First-principles data

Calculations on monoclinic AgF2Li in Cm, monoclinic with PBEsol yield a smallest first-neighbour distance of fluorine of 1.898 angstrom and a maximum first-shell bond length around fluorine of 2.073 angstrom.
Calculations on cubic Cs2CuF6 in Fm-3m, cubic ((001)-plane biaxial strain: -1.5%) with PBEsol (remark: doubtful) yield a smallest first-neighbour distance of fluorine of 1.819 angstrom, a maximum first-shell bond length around fluorine of 1.880 angstrom and an out-of-plane strain ε⊥ for the (001) orientation of 2.377 %.
With LDA, we obtain for NaAgCuF4 in Pc a smallest first-neighbour distance of fluorine of 1.888 angstrom and a maximum first-shell bond length around fluorine of 1.907 angstrom.
Calculations on monoclinic Cu3F7Na in C2/c, monoclinic with PBE (remark: doubtful) yield a smallest first-neighbour distance of fluorine of 1.894 angstrom and a maximum first-shell bond length around fluorine of 1.977 angstrom.
With PBEsol, we obtain for monoclinic F3Nb2O2 in C2/c, monoclinic a smallest first-neighbour distance of fluorine of 2.065 angstrom and a maximum first-shell bond length around fluorine of 2.108 angstrom.